When the gas-phase dissociation WOI2⁺ → WOI + I⁺ is calculated with ωB97M-V//ωB97X-D3(BJ) (remark: not checked against measurements; includes a large, rough spin-orbit shift), the energy of dissociation at 0 K is 5.20 eV.
When the reaction F* + H* → HF (ligand's removal by adsorbed hydrogen; following HF → F* + H*) on adsorbate-free Ir(111) (surface supercell of 1.02 nm²) is calculated with rev-vdW-DF2//r2SCAN+rVV10 (remark: not checked against measurements), the reaction energy ΔEr to the isolated products is 0.07 eV, the reaction energy to the adsorbed products, before desorption is -0.06 eV and the energy required to desorb the gaseous product is 0.13 eV.
When Al on As's site in zinc-blende AlAs in F-43m (in its lowest form at each charge) is calculated with r²SCAN (remark: not checked against measurements), the lowest principal elastic dipole moment at charge 0 (positive sign: defect expands the lattice) is 3.0 eV, the middle principal value of the elastic dipole tensor Pij at q = 0 (positive = expands the crystal) is 3.0 eV and the P1 in the 0 charge state (elastic dipole principal values ordered P1 ≥ P2 ≥ P3, positive for dilatation of the crystal) is 7.7 eV.
When an O atom (bonded to 2 Ga and 1 Zn; 2.94 Å from the defect) at an O vacancy (charge 0; the missing O was bonded to 1 Ga and 3 Zn; nearest metals Zn at 1.5 Å, Ga at 1.5 Å, Zn at 2.0 Å, Zn at 2.3 Å and Zn at 3.4 Å) in amorphous In-Ga-Zn-O (In:Ga:Zn = 1:3:6) is calculated with LAK on r2SCAN geometries (remark: such values missed their lab check; a learned potential made the glass), the ¹⁷O NMR quadrupolar coupling parameter C_Q is 5.40 MHz.
When w-AlN:Gd with Gd at 16.7% of cation sites ((0001) film, 0% biaxial strain, Al40Gd8N48 SQS cell, homogeneous polarization switching via the h-BN-like structure) is calculated with r²SCAN, the spontaneous polarization Ps (half the switched charge along c) is 121.1 μC/cm².
We ran B2GP-PLYP-D3(BJ)//ωB97X-D3(BJ) on the gas-phase dissociation PH2(NHMe) → PH(NHMe) + H (remark: not checked against measurements) and found that its BDE at 0 K is 3.10 eV.
When the reaction O-[C5H13O2Si]* + HfCl4 → O-HfCl3* + [C5H13O2Si]Cl at a full inhibitor layer of trimethoxy(propyl)silane (bound by Si(nPr)(OMe)3 + H* → SiC5H13O2* + CH4O; 1.6 per nm²), less one molecule per cell, on amorphous Ta2O5 with 4.7 OH per nm² (1.27 nm² cell, gas at 10 Pa) is calculated with transition-state theory on ωB97M-V//r2SCAN+rVV10 (remark: not checked against measurements; one patch of a glass that a learned potential made; the slab has a lower form; with estimated vibrations), the log₁₀ of the net reaction rate per surface site (s⁻¹) at 150 °C, side reactions ignored is -15.1, the log₁₀ of the net reaction rate per surface site (s⁻¹) at 250 °C, side reactions ignored is -9.7 and the log₁₀ of the net reaction rate per surface site (s⁻¹) at 350 °C, side reactions ignored is -6.1.
When anion dissociation (IrF3(OH)⁻ → IrF2(OH)⁻ + F, gas phase) is calculated with ωB97M-V//ωB97X-D3(BJ) (remark: not checked against measurements), the energy of dissociation at 0 K is 4.95 eV.
When thermal ALD of molybdenum on Mo(110) with MoOCl3 as the precursor, followed by CH3CH2I and then H2 (doses: 10 Pa for 2 s then 100 Pa for 10 s then 100 Pa for 10 s, with 5 s purges) is calculated with a mean-field microkinetic model on RPBE//rev-vdW-DF2 (worse than guessing on published processes) (remark: this model missed its lab check; saturation is unsure, as dense layers rebuild the surface; etching, with solid Mo2C favoured; that may be false, as this functional puts deposition too far uphill; etching may be this functional's error), the net Mo loading per cycle at T = 400 °C is -1.1 atoms/nm².
We ran rev-vdW-DF2 on the reaction Rh(C2H4)2(Cp)* → Rh(C2H4)2* + (Cp)* on Rh(111) precovered with 12.7 H per nm² (A = 1.57 nm²) (remark: this method missed its lab check on clean surfaces' barriers; the clean surface's value is doubtful; DFT didn't follow the whole path; the saddle is mainly another motion than the bond's breaking) and found that its ΔETS relative to the clean surface (gas-phase reference for both) is 0.28 eV.
We ran r2SCAN+rVV10 on the reaction B-O + H2O → B-OH + H-O of one molecule with one B-O bond in borosilicate glass with a 4:15 molar ratio of boron to silicon (model composition Si30B8O72) (at a representative 1.36 Å B–O bond, attacked B coordinated by 3 O, leaving O by 1 B and 1 Si, B–O–Si angle 125°) (remark: this method missed its lab check on reaction energies; the glass is a bond-switching model) and found that its E(product) − E(empty glass) − E(free molecule) is -0.18 eV.
We ran HSE06 ΔSCF on r2SCAN geometries on Al on Si's site in alpha-quartz SiO2 in P3221 (charge -1, atom: O with 1 Si at 1.58 Å and 1 Al at 1.73 Å, 1.7 Å from the defect) (remark: such values missed their lab check; r2SCAN's shift here is over 100% off that measured for like bonds) and found that its O 1s XPS chemical shift relative to the defect-free host is -2.35 eV.
We ran r2SCAN+rVV10 on perovskite SrTiO3 with 5 Zr for Ti in 8 formula units (one quasi-random cell, stress-free, space group P1, pseudocubic axes a ≤ b ≤ c) (remark: not checked against measurements) and found that its cell length a is 4.025 Å, its unit cell parameter b is 4.032 Å, its c lattice parameter is 4.033 Å, its unit-cell volume per formula unit (V/Z) is 65.44 Å³, its mean metal–anion–metal bridging angle between octahedra is 161.2 deg and its largest absolute difference between a cell angle and 90° is 0.1 deg.
When the recoil ejection of SiHF2 from the surface of Si(111) with an on-top H monolayer (one per top Si) plus an additional 1.7 HF per nm² (individual trajectory after a 4.473 eV surface-normal kick toward the vacuum on SiHF2 as a whole, linked to the slab by 1 Si–Si bond, its Si located 0.65 Å below the uppermost atom, 1.15 nm² cell at 0 K) is calculated with r2SCAN molecular dynamics, the pull-back force on SiHF2 at 14.8 fs is 1.94 eV/Å, the pull-back force on SiHF2 at 31.3 fs is 2.10 eV/Å, the pull-back force on SiHF2 at 50.8 fs is 1.95 eV/Å, the pull-back force on SiHF2 at 77.8 fs is 1.49 eV/Å and the pull-back force on SiHF2 at 115.3 fs is 0.60 eV/Å.
We ran CCSD(T)//ωB97X-D3(BJ) on gaseous WOS (name: oxosulfidotungsten) (remark: not checked against measurements; a ground state's spin is unsure) and found that its vertical ionization potential is 8.24 eV, its adiabatic IP is 8.22 eV, its VEA is 2.12 eV and its AEA is 2.25 eV.
We ran r2SCAN+rVV10 on the reaction Si-O + HF → Si-F + H-O of one molecule with one Si-O bond in Si2N2O with an amorphous structure (at one 1.64 Å bond picked as typical, with the attacked Si bonded to 1 O and 3 N, and the leaving O to 2 Si at an angle of 122° to the bond, before the molecule comes) (remark: a learned potential made the glass) and found that its QTAIM charge of the attacked Si center is 3.11 e and its Bader charge of the leaving oxygen is -1.64 e.